Computed values

Q: What does HSE06-D3(BJ)//r2SCAN+rVV10 give for the reaction SnI* + F* + SiI4(g) → SnI2* + SiFI3(g) at a top Sn atom (originally bonded to 6 F) on SnF4 surface with (001) orientation (1.65 nm² surface cell) (remark: not checked against measurements; a state may be metastable)?
A: The energy change on ligand uptake is 0.06 eV.

Q: What does ωB97M-V//r2SCAN+rVV10 give for the reaction TiH* + F* + SiH4(g) → TiH2* + SiH3F(g) at a top Ti atom (originally bonded to 4 O and 2 F) on fluorinated anatase TiO2(101), with 10.3 F per nm² (1.16 nm² cell) (remark: not checked against measurements; a state may be metastable)?
A: The energy change on ligand uptake is 0.38 eV.

Task: estimate the r2SCAN+rVV10 result for the reaction Co(acac)* + F* + Hacac(g) → Co(acac)2* + HF(g) at a top Co atom (originally bonded to 5 F) on CoF2 surface with (110) orientation (1.25 nm² surface cell) (remark: not checked against measurements; crowded by its periodic images).
Answer: energy change on ligand uptake 0.30 eV

Task: estimate the r2SCAN+rVV10 result for the reaction MgCl2(PEt3)* + PEt3(g) → MgCl2(PEt3)2* at a top Mg atom (originally bonded to 5 O) on clean MgO(100) surface (1.41 nm² surface cell) (remark: not checked against measurements; a state may be metastable; crowded by its periodic images).
Answer: energy change on ligand uptake -0.66 eV

Q: What does rev-vdW-DF2//r2SCAN+rVV10 give for the reaction Ba* + F* + CH3OH(g) → Ba(OCH3)* + HF(g) at a top Ba atom (originally bonded to 7 F) on BaF2 surface with (111) orientation (1.48 nm² surface cell) (remark: not checked against measurements)?
A: The energy change on ligand uptake is 0.86 eV.

Task: estimate the ωB97M-V//r2SCAN+rVV10 result for the reaction HfCl* + F* + HCl(g) → HfCl2* + HF(g) at a top Hf atom (originally bonded to 6 F; already out on the surface, 6.3 Å from its lattice site) on fluorinated m-HfO2(-111) with 18.3 F/nm² (rebuilt surface, 1.31 nm² simulation cell) (remark: not checked against measurements; the surface has many rebuilt forms, and lower ones may exist; the surface is metastable, as it has a lower form).
Answer: energy change on ligand uptake 0.23 eV

Q: What does rev-vdW-DF2//r2SCAN+rVV10 give for the reaction In(OH)* + F* + H2O(g) → In(OH)2* + HF(g) at a top In atom (originally bonded to 3 O and 3 F) on fluorinated bixbyite In2O3(111), with 3.4 F per nm² (1.78 nm² cell) (remark: not checked against measurements)?
A: The energy change on ligand uptake is 0.17 eV.

Task: estimate the rev-vdW-DF2//r2SCAN+rVV10 result for the reaction Cu* + PMe3(g) → Cu(PMe3)* at a top Cu atom (originally bonded to 3 Cl) on CuCl surface with (110) orientation (1.60 nm² surface cell) (remark: not checked against measurements; the whole slab distorted, so it may not be the real surface).
Answer: energy change on ligand uptake -1.48 eV

Task: estimate the ωB97M-V//r2SCAN+rVV10 result for the reaction Hf* + F* + Hacac(g) → Hf(acac)* + HF(g) at a top Hf atom (originally bonded to 6 F) on amorphous HfOF2 model (1.39 nm² surface cell) (remark: not checked against measurements; one site of one small amorphous model).
Answer: energy change on ligand uptake -0.74 eV

Task: estimate the r2SCAN+rVV10 result for the reaction Al* + F* + CF3COOH(g) → Al(CF3COO)* + HF(g) at a top Al atom (originally bonded to 3 F and 3 O) on fluorinated (0001)-oriented alpha-phase Al2O3, fluorine areal density 10.2×10¹⁴ cm⁻² (rebuilt surface, 1.37 nm² simulation cell) (remark: not checked against measurements; the surface has many rebuilt forms, and lower ones may exist).
Answer: energy change on ligand uptake -0.99 eV

Task: estimate the RPBE//r2SCAN+rVV10 result for the reaction Ga(OCH3)* + F* + Si(CH3)3(OCH3)(g) → Ga(OCH3)2* + SiF(CH3)3(g) at a top Ga atom (originally bonded to 6 F) on GaF3(01-12) at its sixfold site (2.01 nm² cell) (remark: not checked against measurements; a state may be metastable).
Answer: energy change on ligand uptake -0.25 eV

Task: estimate the rev-vdW-DF2//r2SCAN+rVV10 result for the reaction In(NMe3)* + NMe3(g) → In(NMe3)2* at a top In atom (originally bonded to 6 F) on InF3 surface with (01-12) orientation (1.17 nm² surface cell) (remark: not checked against measurements; a state may be metastable).
Answer: energy change on ligand uptake 0.34 eV

Task: estimate the r2SCAN+rVV10 result for the reaction Hf(C2H5)3* + F* + C2H6(g) → Hf(C2H5)4* + HF(g) at a top Hf atom (originally bonded to 6 F) on HfF4 surface with (-111) orientation (1.78 nm² surface cell) (remark: not checked against measurements).
Answer: energy change on ligand uptake 3.03 eV

Task: estimate the HSE06-D3(BJ)//r2SCAN+rVV10 result for the reaction Co* + CF3COOH(g) → Co(CF3COO)* + H* (on O) at a top Co atom (originally bonded to 5 O) on clean CoO(100) surface (1.42 nm² surface cell) (remark: not checked against measurements).
Answer: energy change on ligand uptake -1.66 eV

Task: estimate the RPBE//r2SCAN+rVV10 result for the reaction CoBr* + Cl* + HBr(g) → CoBr2* + HCl(g) at the added Co atom (originally bonded to 4 Cl) on CoCl2(10-14) with one added CoCl2 unit (1.49 nm² surface cell) (remark: not checked against measurements; its electronic state is in doubt).
Answer: energy change on ligand uptake -0.17 eV

Task: estimate the r2SCAN+rVV10 result for the reaction Ga(CF3COO)2* + F* + CF3COOH(g) → Ga(CF3COO)3* + HF(g) at a top Ga atom (originally bonded to 3 F and 2 O) on fluorinated β-Ga2O3(010), with 11.6 F per nm² (1.37 nm² cell) (remark: not checked against measurements; a state may be metastable; the surface is metastable, as it has a lower form).
Answer: energy change on ligand uptake 0.27 eV

Q: What does RPBE//r2SCAN+rVV10 give for the reaction Fe* + F* + Hhfac(g) → Fe(hfac)* + HF(g) at a top Fe atom (originally bonded to 5 F) on FeF3(01-12) slab at its fivefold-coordinated site (1.33 nm² surface cell) (remark: not checked against measurements)?
A: The energy change on ligand uptake is 0.76 eV.

Task: estimate the rev-vdW-DF2//r2SCAN+rVV10 result for the reaction LaBr2* + Cl* + HBr(g) → LaBr3* + HCl(g) at a top La atom (originally bonded to 8 Cl) on LaCl3 surface with (10-10) orientation (1.96 nm² surface cell) (remark: not checked against measurements).
Answer: energy change on ligand uptake 0.00 eV

Q: What does r2SCAN+rVV10 give for the reaction NiBr* + Cl* + HBr(g) → NiBr2* + HCl(g) at the added Ni atom (originally bonded to 4 Cl) on NiCl2(10-14) with one added NiCl2 unit (1.44 nm² cell) (remark: not checked against measurements)?
A: The energy change on ligand uptake is -0.16 eV.

Q: What does rev-vdW-DF2//r2SCAN+rVV10 give for the reaction Zr(OiPr)3* + F* + iPrOH(g) → Zr(OiPr)4* + HF(g) at the added Zr atom (originally bonded to 6 F) on β-ZrF4(100) with one added ZrF4 unit (1.54 nm² cell) (remark: not checked against measurements; a state may be metastable)?
A: The energy change on ligand uptake is -0.05 eV.

Q: What does HSE06-D3(BJ)//r2SCAN+rVV10 give for the reaction Ge(HCOO)* + HCOOH(g) → Ge(HCOO)2* + H* (on O) at a top Ge atom (originally bonded to 5 O) on bare rutile GeO2(110) (1.43 nm² cell) (remark: not checked against measurements; a state may be metastable; sensitive to the slab's thickness)?
A: The energy change on ligand uptake is 0.10 eV.

Q: What does ωB97M-V//r2SCAN+rVV10 give for the reaction Si* + F* + SiBr4(g) → SiBr* + SiFBr3(g) at a top Si atom (originally bonded to 3 N and 1 F) on (0001)-oriented β-Si3N4 with a mixed surface termination of F (6.0 per nm²) and NH (6.0 per nm²) (1.50 nm² surface cell) (remark: not checked against measurements)?
A: The energy change on ligand uptake is 0.14 eV.

Task: estimate the RPBE//r2SCAN+rVV10 result for the reaction ZnCl* + F* + SiCl4(g) → ZnCl2* + SiFCl3(g) at a top Zn atom (originally bonded to 5 F) on ZnF2 surface with (101) orientation (1.32 nm² surface cell) (remark: not checked against measurements; a state may be metastable).
Answer: energy change on ligand uptake -0.59 eV

Q: What does RPBE//r2SCAN+rVV10 give for the reaction Al(PEt3)* + PEt3(g) → Al(PEt3)2* at the added Al atom (originally bonded to 5 F) on α-AlF3(01-12) with one added AlF3 unit (1.92 nm² cell) (remark: not checked against measurements; a state may be metastable)?
A: The energy change on ligand uptake is -0.59 eV.

Q: What does rev-vdW-DF2//r2SCAN+rVV10 give for the reaction Sn(dmae)2* + F* + Hdmae(g) → Sn(dmae)3* + HF(g) (dmae = 2-dimethylaminoethoxide) at a top Sn atom (originally bonded to 5 O and 1 F) on fluorinated rutile SnO2(110), with 9.3 F per nm² (1.29 nm² cell) (remark: not checked against measurements; a ligand is more a radical than an anion; a state may be metastable; crowded by its periodic images; its electronic state is in doubt; sensitive to the slab's thickness)?
A: The energy change on ligand uptake is 0.01 eV.